DFT results

crystal; symmetry; theory; remark; E_mix (ref. PbCrO4 and SnCrO4, both Cmmm) [meV/atom]
orthorhombic Cr2PbSnO8; Immm; LDA; doubtful: it includes the strain energy of another functional's geometry; 6.308